Computed values

With r2SCAN+rVV10, we obtain for a neutral rhodium vacancy (site 1 of 4) in MnFe2Rh9 in P4/mmm, #123 (48 atoms per supercell) (remark: not the ground state) a D(E) averaged from about 0.4 eV below to about 0.4 eV above E_F of 1.119 states/eV per atom, a spin polarization near E_F of 12.52 % and a largest local magnetic moment (spin contribution) of 3.937 μB.
With DFT-HSE06, we obtain for a gallium-on-niobium substitution in Nb2C in P-3m1, #164 (sublattice concentration 1/18) a D(E) averaged from about 0.4 eV below to about 0.4 eV above E_F of 0.274 states/eV per atom.
Calculations on a neutral ruthenium vacancy in RuGa in P4/mmm, #123 (biaxial ε_∥ = -1.5% on (001), 32 atoms/cell) with SOGGA11 yield a D(E) averaged from about 0.4 eV below to about 0.4 eV above E_F of 0.769 states/eV per atom.
Calculations on a palladium-on-gold substitution (next to 6 Al and 3 Sc) in ScAuAl in P-62c, #190 (sublattice concentration 1/12) with HSEsol (remark: doubtful: the cells may differ in a second way, such as a distortion that only some of them made, so their differences needn't come from the stated change) yield a D(E) averaged from about 0.4 eV below to about 0.4 eV above E_F of 0.207 states/eV per atom.
With DFT-r2SCAN, we obtain for Mn substituting for W in TiWCo3Al3 in P-4m2 (1 in 4) a D(E) averaged from about 0.4 eV below to about 0.4 eV above E_F of 0.595 states/eV per atom, a spin polarization near E_F of -22.45 %, a total spin moment per cell of 25.66 μB and a largest local magnetic moment (spin contribution) of 3.513 μB.
With r2SCAN+SOC, we obtain for a tantalum-on-calcium substitution in CaCu2Zn3 in P6/mmm, #191 (sublattice concentration 1/6) a D(E) averaged from about 0.4 eV below to about 0.4 eV above E_F of 0.405 states/eV per atom.
Calculations on a tin-on-indium substitution in SrPtAuIn in R3m, #160 (sublattice concentration 1/8) with DFT-PBEsol (remark: doubtful: the average over energy may be far from the value at the Fermi level itself, and can even change the other way) yield a D(E) averaged from about 0.4 eV below to about 0.4 eV above E_F of 0.409 states/eV per atom.
With DFT-HSE06, we obtain for a neutral Cu vacancy in Pd2CuIn in P4/mmm (32-atom cell) a D(E) averaged from about 0.4 eV below to about 0.4 eV above E_F of 0.199 states/eV per atom.
With DFT-r2SCAN, we obtain for RhPtNi2Ge2 in P4mm a D(E) averaged from about 0.4 eV below to about 0.4 eV above E_F of 0.480 states/eV per atom.
Calculations on TiCo6Si5 in P2/m with DFT-HSE06 yield a D(E) averaged from about 0.4 eV below to about 0.4 eV above E_F of 0.194 states/eV per atom, a spin polarization near E_F of 56.54 % and a largest local magnetic moment (spin contribution) of 1.191 μB.
With DFT-PBEsol, we obtain for neutral interstitial yttrium in Y4CNSe2 in P2/m, #10 (32 atoms per supercell) a D(E) averaged from about 0.4 eV below to about 0.4 eV above E_F of 0.303 states/eV per atom.
With DFT-r2SCAN, we obtain for Zn2Al3 in P-3m1 a D(E) averaged from about 0.4 eV below to about 0.4 eV above E_F of 0.340 states/eV per atom.
With WC, we obtain for LaLuW2O8 in C2 a D(E) averaged from about 0.4 eV below to about 0.4 eV above E_F of 0.424 states/eV per atom.
Calculations on Ag5Cu3 in Pmm2, #25 with BEEF-vdW yield a D(E) averaged from about 0.4 eV below to about 0.4 eV above E_F of 0.271 states/eV per atom.
With DFT-HSE06, we obtain for a silicon-on-carbon substitution in Nb8CN4 in P4/mmm, #123 (sublattice concentration 1/4) a D(E) averaged from about 0.4 eV below to about 0.4 eV above E_F of 0.504 states/eV per atom.
Calculations on a sodium-on-zirconium substitution in Zr3O in R-3c, #167 (sublattice concentration 1/24) with HISS yield a D(E) averaged from about 0.4 eV below to about 0.4 eV above E_F of 0.369 states/eV per atom.
With DFT-PBEsol, we obtain for an iron-on-ruthenium substitution in Sc4RuPd3 in P4/mmm, #123 (sublattice concentration 1/4) a D(E) averaged from about 0.4 eV below to about 0.4 eV above E_F of 0.561 states/eV per atom.
With SOGGA11, we obtain for an yttrium-on-lanthanum substitution in LaRh2P2 in Cmme, #67 (sublattice concentration 1/6) a D(E) averaged from about 0.4 eV below to about 0.4 eV above E_F of 0.520 states/eV per atom.
With DFT (LDA), we obtain for a zinc-on-aluminum substitution in ZrAgAl in P63/mmc, #194 (sublattice concentration 1/12) a D(E) averaged from about 0.4 eV below to about 0.4 eV above E_F of 0.731 states/eV per atom.
Calculations on a molybdenum-on-iron substitution in Zr5Fe2Pd in I4/mcm, #140 (sublattice concentration 1/8) with DFT-PBEsol yield a D(E) averaged from about 0.4 eV below to about 0.4 eV above E_F of 1.011 states/eV per atom.
Calculations on a zirconium-on-titanium substitution (next to 6 N) in Ti5Al2CN2 in R-3m, #166 (sublattice concentration 1/20) with DFT-PBEsol yield a D(E) averaged from about 0.4 eV below to about 0.4 eV above E_F of 0.435 states/eV per atom.
Calculations on La2YSb2 in P4/mbm, #127 with r2SCAN+SOC yield a D(E) averaged from about 0.4 eV below to about 0.4 eV above E_F of 0.825 states/eV per atom.
With DFT-PBEsol, we obtain for a neutral copper interstitial in AgF3 in Im-3, #204 (32 atoms per supercell) a D(E) averaged from about 0.4 eV below to about 0.4 eV above E_F of 0.300 states/eV per atom.
Calculations on Rh8Al in I4/mmm, #139 with DFT-r2SCAN yield a D(E) averaged from about 0.4 eV below to about 0.4 eV above E_F of 1.336 states/eV per atom.